According to r2SCAN, Ru2TaSi (#139) has an average Bader charge of Ru of -0.80 e, an average Bader charge of Ta of 1.45 e and an average Bader charge of Si of 0.15 e. According to r2SCAN+rVV10, LaPSe4 (#11) has an average Bader charge of La of 1.86 e, an average Bader charge of P of 0.51 e and an average Bader charge of Se of -0.59 e. According to r2SCAN, LaRh2Ge2 (#139) has an average Bader charge of La of 1.57 e, an average Bader charge of Rh of -0.64 e and an average Bader charge of Ge of -0.15 e. At the r2SCAN level, Ca3Ga8 (#71) shows an average Bader charge of Ca of 1.40 e and an average Bader charge of Ga of -0.53 e. At the r2SCAN level, Zr2NiPdSn2 (Pm) shows an average Bader charge of Zr of 1.61 e, an average Bader charge of Ni of -1.12 e, an average Bader charge of Pd of -1.46 e and an average Bader charge of Sn of -0.32 e. At the r2SCAN level, La2PdPt6B (#166) shows an average Bader charge of La of 1.70 e, an average Bader charge of Pd of -0.35 e, an average Bader charge of Pt of -0.57 e and an average Bader charge of B of 0.38 e. According to r2SCAN, Y6ZnS5 (#12) has an average Bader charge of Y of 1.72 e, an average Bader charge of Zn of -2.10 e and an average Bader charge of S of -1.65 e. At the r2SCAN level, CsAgC2 (#131) shows an average Bader charge of Cs of 0.84 e, an average Bader charge of Ag of 0.28 e and an average Bader charge of C of -0.56 e. At the r2SCAN+rVV10 level, Sr2Sb2Se5 (#46) shows an average Bader charge of Sr of 1.54 e, an average Bader charge of Sb of 0.97 e and an average Bader charge of Se of -1.00 e. At the r2SCAN+rVV10 level, K2Mg(CO3)2·4H2O (#14) shows an average Bader charge of K of 0.89 e, an average Bader charge of Mg of 1.77 e, an average Bader charge of H of 0.64 e, an average Bader charge of C of 2.35 e and an average Bader charge of O of -1.33 e. According to r2SCAN, Sc6Te3Se2S (#12) has an average Bader charge of Sc of 1.54 e, an average Bader charge of Te of -1.33 e, an average Bader charge of Se of -1.52 e and an average Bader charge of S of -2.17 e. According to r2SCAN, Hg6TiP4Cl7 (#205) has an average Bader charge of Hg of 0.49 e, an average Bader charge of Ti of 1.88 e, an average Bader charge of P of -0.05 e and an average Bader charge of Cl of -0.66 e.